Task: estimate the PET-OMat-S+D3(BJ) (machine-learned potential) result for C40 chromium disilicide (uniaxially strained by -1.2% along [0001]).
Answer: strain energy 1.904 meV per atom and uniaxial stress (tension positive) -4.353 GPa

Q: What does SevenNet-l3i5+D3(BJ) (machine-learned potential) give for InGaO3 (Cm, No. 8) (shear strain of +2.25% between the [010] and [100] directions)?
A: The strain energy is 0.626 meV per atom and the τ_shear is 0.749 GPa.

Task: estimate the DFT (LDA) result for GeSc2Se2Te2 (I-4m2, No. 119) (ε_biax = +0.8% in the (001) plane).
Answer: strain energy 1.701 meV per atom and mean in-plane stress (negative in compression) 1.340 GPa

Task: estimate the SevenNet-l3i5 (machine-learned potential) result for lanthanum manganite (Pnma, No. 62) (ε_biax = -1.6% in the (001) plane).
Answer: strain energy 3.704 meV per atom and mean in-plane stress (negative in compression) -2.915 GPa

Q: What does PET-OMAD-S (machine-learned potential) give for Ru5NiGe3Si3 (Imm2) (+2.4% uniaxial strain along [010])?
A: The strain energy is 4.543 meV per atom and the uniaxial stress (tension positive) is 4.661 GPa.

Q: What does GFN1-xTB (tight binding) give for B2NP (R3m, No. 160) (ε_biax = +1.5% in the (0001) plane)?
A: The strain energy is 5.677 meV per atom and the mean in-plane stress (negative in compression) is 6.669 GPa.

Q: What does CHGNet 0.3.0 (machine-learned potential) give for Ti3SeS2 (Cm) (+1.6% uniaxial strain along [100])?
A: The strain energy is 1.030 meV per atom and the uniaxial stress (tension positive) is 1.338 GPa.

Task: estimate the PET-OMat-S+D3(BJ) (machine-learned potential) result for Zr2Se3S (Cm, No. 8) (+1% biaxial strain in (100), no Poisson relaxation).
Answer: strain energy 1.975 meV per atom and mean in-plane stress (negative in compression) 1.300 GPa

Q: What does SevenNet-l3i5 (machine-learned potential) give for InGaCuO4 (R3m, No. 160) (uniaxially strained by -2% along [0001])?
A: The strain energy is 1.089 meV per atom and the uniaxial stress (tension positive) is -1.572 GPa.

Q: What does PET-OMAD-S (machine-learned potential) give for MoPt2Si3 (Pmc21, No. 26) (+2% biaxial strain in (001), no Poisson relaxation)?
A: The strain energy is 16.22 meV per atom and the mean in-plane stress (negative in compression) is 8.515 GPa.

Q: What does GFN1-xTB (tight binding) give for an isolated sheet of platinum diselenide (biaxially strained in plane by +1.5%)?
A: The strain energy is 3.953 meV per atom and the mean in-plane 2D stress (positive = tensile) is 1.029 N/m.

Task: estimate the rev-vdW-DF2 result for Ge2STe (Cm, No. 8) (uniaxially strained by +1.2% along [100]).
Answer: strain energy 0.346 meV per atom and uniaxial stress (tension positive) 0.362 GPa

Task: estimate the rigid-ion Morse (force field) result for Mg2ZnO3 (P-6m2) (-0.5% biaxial strain in the (0001) plane).
Answer: strain energy 0.485 meV per atom and mean in-plane stress (negative in compression) -1.417 GPa

Task: estimate the DFT (PBEsol) result for InScGaAlO6 (R3, No. 146) (uniaxially strained by +0.75% along [0001]).
Answer: strain energy 0.391 meV per atom and uniaxial stress (tension positive) 1.835 GPa

Q: What does rigid-ion Morse (force field) give for MgZnSn2O6 (R3) (-1.2% biaxial strain in the (0001) plane)?
A: The strain energy is 3.592 meV per atom and the mean in-plane stress (negative in compression) is -4.288 GPa.

Task: estimate the PET-OMat-S (machine-learned potential) result for Fe8Co5Pd3 (Cmm2, No. 35) (ε_biax = -1.5% in the (001) plane).
Answer: strain energy 4.776 meV per atom and mean in-plane stress (negative in compression) -4.038 GPa